First-principles data

* SiH₂CH₃ on Si-terminated tetragonal MoSi₂(112) with 16.9 preadsorbed Si atoms/nm², 1.24 nm² surface supercell: rev-vdW-DF2 (remark: the surface itself rearranges; the layer rearranges into a lower form than its reference) shortest bond from adsorbate Si to surface Si 2.36 Å, intramolecular C–H bond length of the adsorbed species 1.10 Å, intramolecular C–Si bond length of the adsorbed species 1.88 Å, intramolecular Si–H bond length of the adsorbed species 1.50 Å
* SiFCH₃/HfSi(210) (Si termination, lattice parameters b < c < a): rev-vdW-DF2 shortest bond from adsorbate Si to surface Si 2.45 Å, shortest Si–Hf bond length between adsorbate and surface 2.62 Å, shortest F–Hf bond length between adsorbate and surface 2.21 Å, intramolecular C–H bond length of the adsorbed species 1.10 Å, intramolecular C–Si bond length of the adsorbed species 1.88 Å, intramolecular Si–F bond length of the adsorbed species 1.81 Å
* SiH3SiH2SiH2 adsorbed on Si-terminated TaSi2(10-12) precovered with 7.9 CH3 per nm², 1.53 nm² cell: rev-vdW-DF2 (remark: the surface itself rearranges; the layer rearranges into a higher form than its reference, and a lower one may exist; the layer has a lower arrangement that the search missed) shortest bond from adsorbate Si to surface Si 2.29 Å, shortest Si–Ta bond length between adsorbate and surface 2.79 Å, shortest H–Ta bond length between adsorbate and surface 1.96 Å, d_max(Si-H) within the adsorbate 1.62 Å, length of the Si–Si bond in the adsorbed state 2.35 Å